Simulation summary

Within HSE06+SOC, the Ga$_{0.5625}$In$_{0.4375}$As–GaSb$_{0.0625}$As$_{0.9375}$ heterointerface on a (001) GaAs substrate is found to have a ΔE$_{c}$ (GaSb0.0625As0.9375 relative to Ga0.5625In0.4375As) of 0.298 eV, a ΔE$_{v}$ (Ga0.5625In0.4375As relative to GaSb0.0625As0.9375) of 0.0508 eV, a calculated band gap of Ga0.5625In0.4375As of 0.784 eV and a calculated band gap of GaSb0.0625As0.9375 of 1.13 eV. Within r2SCAN+rVV10, Fm-3m BaO(100) on P-43m Cu3TaS4(100) is found to have a minimum distance across the interface d$_{min}$ of 1.83 Å. Tl$_{2}$Hg$_{4}$Zn$_{3}$Sn$_{3}$O$_{16}$ (space group P2) was studied in an estimate of the branch point (r2SCAN), where its E$_{BP}$ − E$_{VBM}$ equals 2.08 eV. Fm-3m Pt(111) on R-3c InF3(0001) was studied in r2SCAN+rVV10 with HSE06 band edges (remark: this method failed a lab check: a barrier's change between two metals on one substrate), where its Schottky barrier to the conduction band equals 1.71 eV and its Schottky barrier to the valence band equals 4.73 eV. TiAl (101)/β-gallia-structured Al$_{2}$O$_{3}$ (100) was studied in r2SCAN+rVV10, where its interfacial separation equals 2.33 Å. Within r2SCAN+rVV10 with HSE06 band edges, the Cu$_{2}$CdSnS$_{4}$ (001)/PtP$_{2}$ (100) interface is found to have a ΔE$_{v}$ (Cu$_{2}$CdSnS$_{4}$ relative to PtP$_{2}$) of 0.245 eV and a ΔE$_{c}$ (Cu$_{2}$CdSnS$_{4}$ relative to PtP$_{2}$) of -0.442 eV. Within PBE0, melilite-type Sr$_{2}$Al$_{2}$SiO$_{7}$ is found to have a DFT-PBE0 energy gap E$_{g}$ of 6.74 eV. In experiments on it, the optical gap is 5.72 eV (tetragonal, powder, host absorption edge, undoped, diffuse reflectance). Within r2SCAN+rVV10, cubic TaN (100) on MgF$_{2}$ (100) is found to have a minimum distance across the interface d$_{min}$ of 2.12 Å and an interfacial dipole of -0.499 eV.